Simulation summary

At the GGA-PBEsol level, the (100) surface of InAl2P3 [Imm2] (4.0 Å film) shows an IP of 5.8 eV.
According to MACE-MPA-0 (machine-learned potential), the point defect P_Al× (next to 1 As and 3 P) in Ga₃Al₂PAs₄ [#8] (30-atom cell, from the pure elements) has a formation energy E_f of 2.5 eV.
At the r2SCAN meta-GGA level, the (001) face of ordered Hf₀.₂Ti₀.₈N [#87] (6.5 Å film) (remark: doubtful: it includes the strain energy of another functional's geometry) shows a surface energy γ of 1.5 J/m^2.
According to optB88-vdW, the point defect Ti_Mo in β-MoGe₂ (under +1% of biaxial strain in the (001) plane, 1 in 9) has a density of states within about 0.4 eV of the Fermi energy of 0.313 states/eV per atom.
According to r2SCAN meta-GGA, Ga₂Al₂SnO₈ [#12] has an a-axis lattice constant of 11.96 Å, a lattice parameter b of 3.055 Å and a cell parameter along the c axis of 9.467 Å.
At the GGA-PBEsol level, the point defect Mn_Ti (site 3 of 3) in Ti₃Co₄Al₅ [#6] (1 in 6) shows a density of states within about 0.4 eV of the Fermi energy of 0.728 states/eV per atom, a spin polarisation in the vicinity of the Fermi level of 0.01 %, a M_tot per cell of 3.602 μB and a maximum spin magnetic moment on a single atom of 2.724 μB.
According to MACE-MPA-0 (machine-learned potential), Ge3C [P63mc] has a formation energy per atom of 0.5 eV atom⁻¹.
According to PBE+D3(BJ), a neutral Se vacancy (site 2 of 3) in Bi2Sb2S3Se3 [Cm] (30-atom cell) has a mean outward NN displacement Δr around the defect of -0.177 Å and a largest host-atom relaxation distance of 0.381 Å.
At the GGA-PBEsol level, the point defect Sn_Ti (next to 3 S and 3 Se) in Ti₃SeS₂ [#8] (1 in 18) shows a substitution energy of 4.6 eV.
According to HSE06@PBE, ordered Sn₀.₁₂₅Si₀.₃₇₅Ge₀.₅ [#25] has a theoretical largest spacing between adjacent energy levels near the Fermi level of 0.812 eV and a theoretical highest occupied to lowest unoccupied eigenvalue gap of 0.812 eV.
At the PET-OMat-S+D3(BJ) (machine-learned potential) level, the point defect Fe_Mo in 2H-MoS₂ (1 in 8) shows a substitution energy of 2.4 eV.
According to GGA-PBEsol, NiPtGeSi [#6] (remark: doubtful: it includes the strain energy of another functional's geometry) has a mixing energy relative to Ni₂GeSi and Pt₂GeSi in the P21/m structure of 12.43 meV atom⁻¹.
At the GGA-PBE level, the point defect Bi_Sn in CaLa₂SnO₆ [#148] (1 in 4) shows a M_tot per cell of 0.924 μB and a maximum spin magnetic moment on a single atom of 0.180 μB.
At the DFT-LDA level, a sheet of Ge2SSe [Pmc21] (1 layer) (remark: doubtful: it includes the strain energy of another functional's geometry) shows a cleavage energy of 0.5 J/m^2.
According to r2SCAN meta-GGA, the (111) face of alpha-Li₂O (13.2 Å film) has an IP of 4.2 eV.
According to GGA-PBEsol, In₄AlP₃Sb₂ [#160] has a formation energy per atom of -0.1 eV atom⁻¹.